First-principles data

(101) facet of anatase TiO2, fluorinated with 10.3 F per nm², reaction Ti(CH3)2* + 2 F* → Ti vacancy + TiF2(CH3)2(g) at a top Ti atom (originally bonded to 4 O and 2 F), in-plane supercell area: 1.16 nm2
functional: r2SCAN+rVV10
remark: not checked against measurements; a state may be metastable
energy cost of releasing the etch product from the surface into the gas phase: 3.40 eV

chlorinated m-HfO2(-111) with 9.2 Cl/nm², reaction Hf(hfac)* + 3 Cl* → Hf vacancy + HfCl3(hfac)(g) at a top Hf atom (originally bonded to 4 O and 3 Cl), in-plane supercell area: 1.31 nm2
functional: HSE06-D3(BJ)//r2SCAN+rVV10
remark: not checked against measurements; includes the strain of a crowded layer; may include a rearrangement of the surface
energy cost of releasing the etch product from the surface into the gas phase: 2.28 eV

delta-ZnCl2 (100), reaction Zn(THF)* + 2 Cl* → Zn vacancy + ZnCl2(THF)(g) at a top Zn atom (originally bonded to 4 Cl), in-plane supercell area: 1.82 nm2
functional: RPBE//r2SCAN+rVV10
remark: not checked against measurements
energy cost of releasing the etch product from the surface into the gas phase: 0.63 eV

YF3 (010) surface, reaction Y(OCH3)3* → Y vacancy + Y(OCH3)3(g) at a top Y atom (originally bonded to 8 F), in-plane supercell area: 1.66 nm2
functional: r2SCAN+rVV10
remark: not checked against measurements; a state may be metastable
energy cost of releasing the etch product from the surface into the gas phase: 6.41 eV

alpha-AlF3(11-20), reaction Al(NH3)* + 3 F* → Al vacancy + AlF3(NH3)(g) at a top Al atom (originally bonded to 5 F), in-plane supercell area: 1.39 nm2
functional: rev-vdW-DF2//r2SCAN+rVV10
remark: not checked against measurements
energy cost of releasing the etch product from the surface into the gas phase: 3.86 eV

Ru(0001) + adatom, reaction RuCl2(CO)2* → RuCl2(CO)2(g) at the added Ru atom (originally bonded to 3 Ru), in-plane supercell area: 1.57 nm2
functional: r2SCAN+rVV10
remark: not checked against measurements; a state may be metastable; its electronic state is in doubt
energy cost of releasing the etch product from the surface into the gas phase: 5.01 eV

F-covered amorphous Al2O3 (7.2 F atoms/nm²), reaction Al(hfac)* + 2 F* → Al vacancy + AlF2(hfac)(g) at a top Al atom (originally bonded to 2 O and 2 F), in-plane supercell area: 1.11 nm2
functional: RPBE//r2SCAN+rVV10
remark: not checked against measurements; one patch of a glass that a learned potential made; the surface is metastable, as it has a lower form
energy cost of releasing the etch product from the surface into the gas phase: 0.80 eV

CuCl2 (001) surface, reaction Cu(acac)2* → Cu vacancy + Cu(acac)2(g) at a top Cu atom (originally bonded to 4 Cl), in-plane supercell area: 1.67 nm2
functional: r2SCAN+rVV10
remark: not checked against measurements; a lower magnetic state may exist; a state is an ion pair, not a neutral adsorbed molecule; a state may be metastable; an electron also moves, which the equation doesn't show; its electronic state is in doubt
energy cost of releasing the etch product from the surface into the gas phase: 1.56 eV

ZnF2 (110) surface, reaction ZnI* + F* → Zn vacancy + ZnFI(g) at a top Zn atom (originally bonded to 5 F), in-plane supercell area: 1.65 nm2
functional: rev-vdW-DF2//r2SCAN+rVV10
remark: not checked against measurements
energy cost of releasing the etch product from the surface into the gas phase: 2.72 eV

NiCl2 (10-14) surface, reaction Ni(dmae)2* → Ni vacancy + Ni(dmae)2(g) (dmae = 2-dimethylaminoethoxide) at a top Ni atom (originally bonded to 5 Cl), in-plane supercell area: 1.44 nm2
functional: RPBE//r2SCAN+rVV10
remark: not checked against measurements; another spin state is close in energy
energy cost of releasing the etch product from the surface into the gas phase: 0.71 eV

SnF4 (001) surface, reaction Sn(CH3)3* + F* → Sn vacancy + SnF(CH3)3(g) at a top Sn atom (originally bonded to 6 F), in-plane supercell area: 1.65 nm2
functional: HSE06-D3(BJ)//r2SCAN+rVV10
remark: not checked against measurements; a state may be metastable
energy cost of releasing the etch product from the surface into the gas phase: 2.38 eV

LaCl3 (10-10) surface, reaction La(CO)2* + 3 Cl* → La vacancy + LaCl3(CO)2(g) at a top La atom (originally bonded to 8 Cl), in-plane supercell area: 1.96 nm2
functional: ωB97M-V//r2SCAN+rVV10
remark: not checked against measurements; a state may be metastable
energy cost of releasing the etch product from the surface into the gas phase: 5.07 eV

CaF2 (111) surface, reaction Ca(NH3)* + 2 F* → Ca vacancy + CaF2(NH3)(g) at a top Ca atom (originally bonded to 7 F), in-plane supercell area: 1.52 nm2
functional: r2SCAN+rVV10
remark: not checked against measurements
energy cost of releasing the etch product from the surface into the gas phase: 6.22 eV

HfF4(100) with one added HfF4 unit, reaction Hf(hfac)2* + 2 F* → HfF2(hfac)2(g) at the added Hf atom (originally bonded to 6 F), 1.52 nm² cell
functional: ωB97M-V//r2SCAN+rVV10
remark: not checked against measurements
energy cost of releasing the etch product from the surface into the gas phase: 2.92 eV

LaF3 (0001) surface, reaction La(hfac)* + 2 F* → La vacancy + LaF2(hfac)(g) at a top La atom (originally bonded to 9 F), in-plane supercell area: 1.33 nm2
functional: r2SCAN+rVV10
remark: not checked against measurements
energy cost of releasing the etch product from the surface into the gas phase: 6.14 eV

fluorinated β-Ga2O3(010), with 11.6 F per nm², reaction Ga(py)* + 3 F* → Ga vacancy + GaF3(py)(g) (py = pyridine) at a top Ga atom (originally bonded to 3 F and 2 O), 1.37 nm² cell
functional: r2SCAN+rVV10
remark: not checked against measurements; the surface is metastable, as it has a lower form
energy cost of releasing the etch product from the surface into the gas phase: 5.26 eV

ZrO2(-111) (monoclinic, fluorinated surface, 18.0 F/nm²), reaction ZrH* + 3 F* → Zr vacancy + ZrHF3(g) at a top Zr atom (originally bonded to already come out onto the surface, 6.4 Å from its site, and has 6 F), restructured surface, 1.33 nm² supercell
functional: RPBE//r2SCAN+rVV10
remark: not checked against measurements; includes a rearrangement of the surface; the surface has many rebuilt forms, and lower ones may exist; the surface is metastable, as it has a lower form
energy cost of releasing the etch product from the surface into the gas phase: -0.50 eV

HfF4(100) + 1 HfF4 unit, reaction Hf(NH3)* + 4 F* → HfF4(NH3)(g) at the added Hf atom (originally bonded to 6 F), in-plane supercell area: 1.52 nm2
functional: r2SCAN+rVV10
remark: not checked against measurements
energy cost of releasing the etch product from the surface into the gas phase: 2.74 eV

GaF3(01-12) at its sixfold site, reaction Ga(hfac)2* + F* → Ga vacancy + GaF(hfac)2(g) at a top Ga atom (originally bonded to 6 F), 2.01 nm² cell
functional: RPBE//r2SCAN+rVV10
remark: not checked against measurements; a state may be metastable
energy cost of releasing the etch product from the surface into the gas phase: -0.84 eV

CuI (110) surface, reaction Cu(NMe2)* → Cu vacancy + Cu(NMe2)(g) at a top Cu atom (originally bonded to 3 I), in-plane supercell area: 1.52 nm2
functional: HSE06-D3(BJ)//r2SCAN+rVV10
remark: not checked against measurements; includes a rearrangement of the surface; the vacancy's form may be peculiar to r2SCAN+rVV10
energy cost of releasing the etch product from the surface into the gas phase: 4.30 eV

fluorinated bixbyite Y2O3(111), with 3.1 F per nm², reaction YCl3* → Y vacancy + YCl3(g) at a top Y atom (originally bonded to 3 O and 3 F), 1.94 nm² cell
functional: HSE06-D3(BJ)//r2SCAN+rVV10
remark: not checked against measurements; a state may be metastable
energy cost of releasing the etch product from the surface into the gas phase: 8.84 eV

LiF (100) surface, reaction Li(py)* + F* → Li vacancy + LiF(py)(g) (py = pyridine) at a top Li atom (originally bonded to 5 F), in-plane supercell area: 1.18 nm2
functional: r2SCAN+rVV10
remark: not checked against measurements
energy cost of releasing the etch product from the surface into the gas phase: 3.72 eV

InF3 (01-12) surface, reaction In(NMe2)* + 2 F* → In vacancy + InF2(NMe2)(g) at a top In atom (originally bonded to 6 F), in-plane supercell area: 1.17 nm2
functional: ωB97M-V//r2SCAN+rVV10
remark: not checked against measurements
energy cost of releasing the etch product from the surface into the gas phase: 5.00 eV

MnCl2 (10-14) surface, reaction Mn(acac)* + Cl* → Mn vacancy + MnCl(acac)(g) at a top Mn atom (originally bonded to 5 Cl), in-plane supercell area: 1.58 nm2
functional: r2SCAN+rVV10
remark: not checked against measurements
energy cost of releasing the etch product from the surface into the gas phase: 2.48 eV

bare (111) facet of bixbyite-structured In2O3, reaction InCl3(N2H4)* + 3 H* (on O) → In vacancy holding 3 H + InCl3(N2H4)(g) at a top In atom (originally bonded to 5 O), in-plane supercell area: 1.78 nm2
functional: RPBE//r2SCAN+rVV10
remark: not checked against measurements; a state may be metastable; the last uptake includes an O atom's return to its site
energy cost of releasing the etch product from the surface into the gas phase: 1.07 eV

β-ZrF4(100) with one added ZrF4 unit, reaction Zr(Me2amd)* + 3 F* → ZrF3(Me2amd)(g) (Me2amd = N,N'-dimethylacetamidinate) at the added Zr atom (originally bonded to 6 F), 1.54 nm² cell
functional: rev-vdW-DF2//r2SCAN+rVV10
remark: not checked against measurements
energy cost of releasing the etch product from the surface into the gas phase: 2.05 eV

MgCl2 (10-14) surface, reaction MgI2* → Mg vacancy + MgI2(g) at a top Mg atom (originally bonded to 5 Cl), in-plane supercell area: 1.56 nm2
functional: r2SCAN+rVV10
remark: not checked against measurements
energy cost of releasing the etch product from the surface into the gas phase: 2.94 eV

fluorinated wurtzite ZnO(10-10), with 11.9 F per nm², reaction Zn(NH3)2* + 2 F* → Zn vacancy + ZnF2(NH3)2(g) at a top Zn atom (originally bonded to 4 F and 1 O), 1.34 nm² cell
functional: RPBE//r2SCAN+rVV10
remark: not checked against measurements; the surface is metastable, as it has a lower form
energy cost of releasing the etch product from the surface into the gas phase: 1.16 eV

fluorinated monoclinic HfO2(-111), with 18.3 F per nm², reaction Hf(py)2* + 4 F* → Hf vacancy + HfF4(py)2(g) (py = pyridine) at a top Hf atom (originally bonded to already come out onto the surface, 6.3 Å from its site, and has 6 F), in a rebuilt form of the surface, 1.31 nm² cell
functional: ωB97M-V//r2SCAN+rVV10
remark: not checked against measurements; crowded by its periodic images; the surface has many rebuilt forms, and lower ones may exist; the surface is metastable, as it has a lower form
energy cost of releasing the etch product from the surface into the gas phase: 4.28 eV

CoCl2 (10-14) surface, reaction Co(C2H5)* + Cl* → Co vacancy + CoCl(C2H5)(g) at a top Co atom (originally bonded to 5 Cl), in-plane supercell area: 1.49 nm2
functional: rev-vdW-DF2//r2SCAN+rVV10
remark: not checked against measurements; another spin state is close in energy; its electronic state is in doubt
energy cost of releasing the etch product from the surface into the gas phase: 2.63 eV